First-principles data

Task: estimate the r2SCAN+rVV10 result for C$_{10}$H$_8$CuN$_2$O$_6$V$_2$ in P$\bar{1}$, No. 2.
Answer: V/N 10.3 Å^3/atom

Task: estimate the r2SCAN+rVV10 result for C7H15B10CoS2 in P-1.
Answer: V/N 10.1 Å^3/atom